Computed values

We ran DFT-r2SCAN on intermetallic La₃Mg₂Sn₄ (space group C2/m) and found that its La 5d contribution to N(E_F) in states per eV per La atom is 0.81, its La 4f contribution to N(E_F) in states per eV per La atom is 0.060, its Sn 5s contribution to N(E_F) in states per eV per Sn atom is 0.018 and its Sn 5p contribution to N(E_F) in states per eV per Sn atom is 0.20.
We ran DFT-r2SCAN on Zr2TiNi2 (space group P4/mbm) and found that its Zr 4d contribution to N(E_F) in states per eV per Zr atom is 0.90, its Ti 3d contribution to N(E_F) in states per eV per Ti atom is 1.63 and its Ni 3d contribution to N(E_F) in states per eV per Ni atom is 0.38.
When intermetallic TiTaAl (space group Pnma) is calculated with DFT-r2SCAN, the Ti 3d contribution to N(E_F) in states per eV per Ti atom is 0.87, the Ta 5d contribution to N(E_F) in states per eV per Ta atom is 0.72 and the Al 3p contribution to N(E_F) in states per eV per Al atom is 0.26.
When Sr3IrZn2 (space group Pnma) is calculated with DFT-r2SCAN, the Sr 4d contribution to N(E_F) in states per eV per Sr atom is 0.59, the Ir 5d contribution to N(E_F) in states per eV per Ir atom is 0.44 and the Zn 3d contribution to N(E_F) in states per eV per Zn atom is 0.009.
We ran DFT-r2SCAN on Mg₂TaNb₃N₆ (magnesium tantalum niobium nitride) (space group C2/m) and found that its Ta 5d contribution to N(E_F) in states per eV per Ta atom is 0.047, its Nb 4d contribution to N(E_F) in states per eV per Nb atom is 0.26 and its N 2p contribution to N(E_F) in states per eV per N atom is 0.040.
When K5(CN2)3 (space group Im-3m) is calculated with DFT-r2SCAN, the C 2p contribution to N(E_F) in states per eV per C atom is 0.002 and the N 2p contribution to N(E_F) in states per eV per N atom is 1.86.
We ran DFT-r2SCAN on Sc₂NiGe₂ (scandium nickel germanide) (space group P4/mbm) and found that its Sc 3d contribution to N(E_F) in states per eV per Sc atom is 0.61, its Ni 3d contribution to N(E_F) in states per eV per Ni atom is 0.50, its Ge 4s contribution to N(E_F) in states per eV per Ge atom is 0.025 and its Ge 4p contribution to N(E_F) in states per eV per Ge atom is 0.14.
When intermetallic La₂MgAu₃Ga₄ (space group P-4m2) is calculated with DFT-r2SCAN, the La 5d contribution to N(E_F) in states per eV per La atom is 0.75, the La 4f contribution to N(E_F) in states per eV per La atom is 0.097, the Au 5d contribution to N(E_F) in states per eV per Au atom is 0.10, the Ga 4s contribution to N(E_F) in states per eV per Ga atom is 0.037 and the Ga 4p contribution to N(E_F) in states per eV per Ga atom is 0.45.